DFT results

Compound; Space group; Case; experimental value; Theory; Remark; Result
InAlPAs; R3m, rhombohedral; (112̄0) slab, 4.1 Å slab; -; HSE06@PBE; -; calculated band gap 2.63 eV
SiGe; Iba2, orthorhombic; -; -; DFT-LDA; -; density of electronic states g(E) within roughly 0.4 eV on either side of the Fermi level 0.196 states/eV per atom
alpha-Ga2O3; R-3c; -; Ga2O3 (C2/m): formation enthalpy -1079 kJ/mol; revPBE; doubtful: it includes the strain energy of another functional's geometry; E_f -1.61 eV atom⁻¹
Zn₃SeTe₂; P3m1, trigonal; -; -; r2SCAN meta-GGA; -; volume per atom 26.6 Å³ per atom
PtNiGe₂ (platinum nickel germanide); P2₁/m, monoclinic; (010) slab, 7.2 Å slab; -; DFT (PBEsol); -; "average nearest-neighbor distance 2.366 angstrom; geometric slab thickness excluding atomic radii 5.530 angstrom; minimum distance between any two atoms 2.304 angstrom"
Cd₂ZnS₂Se; P3m1, trigonal; (112̄0) slab, 8.3 Å slab; -; AM05; -; E_vac − E_VBM 5.84 eV
intermetallic CoAl₄; R3̄m, rhombohedral; (101̄1) slab, 7.3 Å slab; -; DFT (PBE); -; "average nearest-neighbor distance 2.508 angstrom; geometric slab thickness excluding atomic radii 6.438 angstrom; minimum distance between any two atoms 2.373 angstrom"
Al₇InP₄As₂Sb₂; Cm, monoclinic; -; -; r2SCAN meta-GGA; -; CBM effective mass 0.35 m_0
ZrTa₄C₅ (zirconium tantalum carbide); C2/m, monoclinic; -; -; DFT (PBE); -; "a 5.535 angstrom; b-axis lattice constant 3.196 angstrom; c-axis length 13.19 angstrom"
CaF2-type PtAl₂; -; (111) slab, 10.2 Å slab; -; DFT (PBE); doubtful: it includes the strain energy of another functional's geometry; surface formation energy 1.19 J/m^2
FeNi3B2; Fmm2; -; -; DFT-LDA; not the ground state; magnetic moment 0.36 μ_B/atom
Pb₃ZrTi₂O₉ (lead zirconium titanium oxide); Cmm2, orthorhombic; antimony substitutional on titanium, 1 out of 4; -; DFT (PBE); doubtful; energy of substitution 6.47 eV
cubic ZnS; -; (110) slab, 9.5 Å slab; -; PET-OMat-S+D3(BJ) (machine-learned potential); -; surface formation energy 0.69 J/m^2
Se; Cmmm; -; -; DFT (PBE); -; density of electronic states g(E) within roughly 0.4 eV on either side of the Fermi level 0.549 states/eV per atom
orthorhombic Ta₂NiSe₅; -; 2D slab, 2 monolayers; -; PBE+D3(BJ); -; density of electronic states g(E) within roughly 0.2 eV on either side of the Fermi level 0.196 states/eV per atom
LaNbGe₃ (lanthanum niobium germanide); P6₃/mmc, hexagonal; -; -; optB88-vdW; -; density of electronic states g(E) within roughly 0.4 eV on either side of the Fermi level 0.417 states/eV per atom
B2 FeRh; Pm-3m; (110) surface, 6.3 Å film; -; SevenNet-0 (machine-learned potential); -; surface formation energy 1.63 J/m^2
SnSiO4; Pmn21; (100) surface, 5.9 Å film; -; CHGNet 0.3.0 (machine-learned potential); -; surface formation energy 0.43 J/m^2
Pt2Ni3Cu; -; (001) film, about 12 Å thick ({101} on the underlying tetragonal axes), with Pd for the outermost Ni; -; DFT-LDA; doubtful; "average nearest-neighbor distance 2.509 angstrom; geometric thickness (center to center of the outermost atoms) 10.62 angstrom; distance from a substituted site to the nearest host atom in the film 2.545 angstrom"
MnNiTe2; R-3m; (11-20) surface, 5.7 Å film; -; DFT (PBEsol); -; "average nearest-neighbor distance 2.585 angstrom; geometric slab thickness excluding atomic radii 3.679 angstrom; minimum distance between any two atoms 2.493 angstrom"
Mg₂SO; P4/mmm, tetragonal; (110) slab, 19.4 Å slab; -; LAK; doubtful: it includes the strain energy of another functional's geometry; surface formation energy -0.15 J/m^2
Ge₃C; P6̄m2, hexagonal; (112̄0) slab, 5.5 Å slab; -; DFT (PBE); doubtful; density of electronic states g(E) within roughly 0.2 eV on either side of the Fermi level 0.221 states/eV per atom
HfZr₃C₄ (hafnium zirconium carbide); Pm3̄m, cubic; neutral zirconium-site vacancy, 32 atoms per supercell; -; r2SCAN meta-GGA; -; density of electronic states g(E) within roughly 0.4 eV on either side of the Fermi level 0.246 states/eV per atom
wurtzite AlP; -; (112̄0) slab, 17.4 Å slab; bulk AlP (phase not stated): band gap 2.45 eV (approximate); DFT-LDA; -; calculated band gap 1.72 eV
hexagonal VB₂; -; (112̄0) slab, 6.0 Å slab; -; r2SCAN meta-GGA; doubtful: it includes the strain energy of another functional's geometry; surface formation energy 3.27 J/m^2
fluorite CaF₂; -; chlorine substitutional on fluorine, 1 out of 16; -; DFT (PBE); -; energy of substitution 3.47 eV
PdNiGe (palladium nickel germanide); Pmn2₁, orthorhombic; (100) slab, 7.8 Å slab; -; DFT (PBEsol); -; "average nearest-neighbor distance 2.406 angstrom; geometric slab thickness excluding atomic radii 6.520 angstrom; minimum distance between any two atoms 2.326 angstrom"
Be₃La₂P₄ (beryllium lanthanum phosphide); P6̄m2, hexagonal; -; -; DFT (PBE); -; E_f -0.68 eV atom⁻¹
intermetallic CoCu₃; Cmcm, orthorhombic; -; -; r2SCAN meta-GGA; -; magnetic moment 0.45 μ_B/atom
Th2SiGeO8; I-4m2; -; -; r2SCAN meta-GGA; -; ε(0) 13.3
δ′-NbN; P63/mmc; -; -; LAK; -; density of electronic states g(E) within roughly 0.4 eV on either side of the Fermi level 0.172 states/eV per atom
GaAl₂As₃ (gallium aluminum arsenide); Imm2, orthorhombic; (010) slab, 18.1 Å slab; -; PBE+D4; -; calculated band gap 1.04 eV